Simulation summary

Q: What does rev-vdW-DF2//r2SCAN+rVV10 give for Ru(EtCp)2 adsorbed on fluorinated bixbyite In2O3(111), with 3.4 bridging F per nm² (molecularly adsorbed at 0.56 per nm²) (remark: not checked against measurements)?
A: The electronic adsorption energy ΔE_ads, exothermic negative is -1.11 eV.

Task: estimate the r2SCAN meta-GGA result for a Ga atom (bonded to 4 O; to 5 O without the defect; 3.81 Å from the defect) at an O vacancy holding one H (charge +1; as H on metal; the missing O was bonded to 3 Ga; nearest metals Ga at 2.0 Å, Ga at 2.1 Å, Ga at 2.2 Å, In at 3.5 Å and In at 3.7 Å) in a-InGaO (In:Ga = 1:5) (remark: not checked against measurements; a learned potential made the glass; without the cell's charged background, about 0.2 eV higher per unit of positive charge; with the core hole its sign may differ).
Answer: initial-state Ga 1s core-level binding energy shift relative to the Ga average in the defect-free film 0.35 eV and Ga 1s BE shift (initial state only, same atom, defective minus pristine) 0.18 eV

Task: estimate the r2SCAN+rVV10 result for rocksalt MgO with 1 Zr_Mg and 2 Li_Mg per 16 f.u. (lowest-energy configuration found, relaxed to zero stress, space group Cm) (remark: not checked against measurements).
Answer: effective number of nearest neighbors around Li 5.8, maximum displacement of lithium atoms from their ideal sites 0.13 angstrom, average Zr–ligand bond length 2.085 angstrom, min. Zr bond length 2.044 angstrom, effective number of nearest neighbors around Zr 6 and maximum displacement of zirconium atoms from their ideal sites 0.05 angstrom

Q: What does r2SCAN ΔSCF on r2SCAN+rVV10 geometries give for a surface Zn atom (bonded to 4 O; 1.2 Å below the adsorbate-free surface's top heavy atom; one of 4 alike) beside reacted Si2Cl6 (split into Cl5Si2 (on O) and Cl (on Zn)) on hydroxyl-terminated wurtzite ZnO(0001) with bridging OH at a surface density of 5.6 nm⁻² (surface coverage 0.92 nm⁻²) (remark: its lab check passed, but had no case like this; the slab has an unscreened polarization field; the slab's own field lowers the top's lines by roughly 0.2 eV against the substrate's; its calibration, in a metal, may not carry over; other products may be lower)?
A: The Zn 2p3/2 BE (vs. E_vac of the adsorbate-free surface, one-point calibration to experiment) is 1024.45 eV.

Q: What does rev-vdW-DF2 give for the reaction Mo((CH3)3CN)2(N(CH3)2)2* → Mo(CH3C(CH2)(CH3)N)((CH3)3CN)(N(CH3)2)2* + H* on Si-terminated tetragonal MoSi2(112) precovered with 19.4 Mo per nm² (supercell area of 1.65 nm²) (remark: this method missed its lab check on clean surfaces' barriers; an adsorbed state may be short-lived)?
A: The intrinsic activation energy of the surface step, from the adsorbed reactant is 0.60 eV.

Q: What does PW6B95-D3(BJ)//ωB97X-D3(BJ) give for the reactant complex of the gas-phase oxidative addition Rh(C2H4)Cp + HBr → RhH(C2H4)CpBr (singlet) (remark: not checked against measurements)?
A: The H_rel (298 K, separated reactants as zero) is -53.2 kJ mol⁻¹.

Task: estimate the harmonic transition-state theory on r2SCAN+rVV10//rev-vdW-DF2 result for the step Al(CH2CHCH2)* → Al* + CH2CHCH2* on the Al-terminated NiAl(100) face (remark: the same calculation in rev-vdW-DF2 missed its lab check on barriers; the saddle has no imaginary mode on a rigid slab; the barrier may be too low, as DFT didn't follow the whole path).
Answer: log10 of the forward rate constant in s⁻¹ at 200 °C 9.1, log10 of the forward rate constant in s⁻¹ at 300 °C 9.9, log10 of the forward rate constant in s⁻¹ at 400 °C 10.5 and log10 of the reverse reaction rate per site in s⁻¹ at unit coverages and 300 °C 2.8

Task: estimate the DD-r2SCAN + one-dimensional multiphonon theory with HSE06 coupling result for P on N's site next to interstitial H in wurtzite GaN [P63mc] (net spin 1 μB at charge 0 and 0 μB at charge -1, in a metastable form at charge 0) (remark: one charge is never the lowest (negative U); such values missed their lab check badly, and real capture can be far faster).
Answer: σn (direct multiphonon, 300 K, q = 0) 2.2e-15 cm²

Q: What does PBE0-D3(BJ) on r2SCAN+rVV10 geometries give for one H2O molecule in amorphous phase of CaMgSi2O6 (at one cell's bottleneck, in a ring of 3 Ca, 1 Mg, 2 Si and 6 O atoms, centred 1.14 Å from the nearest atom of the undisturbed glass, closest contact H to O 1.37 Å) (remark: not checked against measurements; a learned potential made the glass; bonds of the glass change; for the intact gas, which may also react with the glass; a lower path may be missing)?
A: The overall permeation barrier along the optimal minimum-energy path (MEP) through the glass, referenced to the isolated gas species is 1.41 eV and the migration barrier from the lowest-energy site to the highest saddle point on the most favorable path through the glass is 2.35 eV.

Task: estimate the PBEsol on rescaled r2SCAN geometries result for the W-N pair (W on Ru's site and interstitial N) in Ru [P63/mmc, #194] (supercell size: 96 sites) (remark: not checked against measurements; only an order of magnitude, with no vibrational entropy).
Answer: log10 of the equilibrium association constant K = [XY]/([X][Y]) in dilute solution at 100 °C (pair and free-solute concentrations per host atom) 5.2 and log10 of the equilibrium association constant K = [XY]/([X][Y]) in dilute solution at 400 °C (pair and free-solute concentrations per host atom) 3.2

Q: What does r2SCAN meta-GGA give for an In atom occupying an Al lattice site in alpha-Al2O3 (M_tot = 1 μ_B at q = -1, M_tot = 0 μ_B at q = -2) (remark: one charge is never the lowest (negative U))?
A: The configuration coordinate displacement ΔQ for the -1/-2 transition is 2.45 amu^½ Å and the maximum atomic displacement between charge states -1 and -2 is 0.19 angstrom.

Task: estimate the r2SCAN on HSE06 geometries result for a pair made of an Y atom occupying a Hf lattice site and a Sr atom occupying a Hf lattice site in HfO2 [Pca21, #29] (charge 0, spin 1/2, about C1 symmetry, nucleus: Hf with 7 O at 2.06 to 2.20 Å, 2.12 Å from the atom with the most spin) (remark: a lower, rearranged state exists; the electron may be partly the host's own).
Answer: Voronoi spin population of the atom -0.017 electrons

Q: What does rev-vdW-DF2 give for the reaction Al(CH3)2Cl* → Al(CH3)2* + Cl* on Al-terminated θ-CuAl2(001) precovered with 3.8 (Cp) per nm² (supercell area of 1.83 nm²) (remark: this method missed its lab check on clean surfaces' barriers; the surface itself rearranges; an adsorbed state may be short-lived; the barrier may be far too high, as the path may not begin at the reactant's lowest pose; the layer rearranges into a higher form than its reference, and a lower one may exist; the search may have missed a lower arrangement of the layer; only an estimate, as no saddle converged)?
A: The intrinsic activation energy of the surface step, from the adsorbed reactant is 1.17 eV.

Task: estimate the DFT (PBEsol) result for Pd interface diffusion at the Ir(111) ∥ α-quartz SiO2(0001) CSL interface (O-terminated) (commensurate 13:4 interface supercell, rotated 13.9°, SiO2 strained -0.4%/-0.4%) (remark: the same calculation in r2SCAN missed its lab check; an idealized interface).
Answer: energy of Pd in the substitutional position above its ground-state configuration there 0.00 eV, ΔE(Pd_Ir–V_Ir) vs. the lowest-energy Pd configuration there 0.16 eV and ΔE of the Pd interstitial or interstitialcy vs. the most stable Pd configuration there 0.45 eV

Q: What does PBEsol on HSE06 geometries give for a Co atom occupying a Hf lattice site in ordered Hf0.5Zr0.5O2 [Pc, #7] (polar orthorhombic phase, Hf and Zr in alternate (001) planes, charge 0, spin 5/2, about C1 symmetry, nucleus: Co with 6 O at 1.96 to 2.09 Å, part of the defect and with the most spin) (remark: transition-metal guests' couplings missed their lab check; a lower, rearranged state exists; the orbital term is left out, and may be large)?
A: The isotropic hyperfine coupling constant of ⁵⁹Co is -112 MHz and the anisotropic ⁵⁹Co hyperfine parameter b (A∥ = a + 2b) is 11.2 MHz.

Q: What does rev-vdW-DF2 give for Rh(CH3)(PF3)2* → Rh(PF3)2* + CH3* on Rh(100) (remark: this method missed its lab check; a bond is so stretched that an adsorbate may be little more than its pieces; the barrier may be far too high, as the path may not begin at the reactant's lowest pose)?
A: The intrinsic activation energy of the surface step, from the adsorbed reactant is 0.33 eV.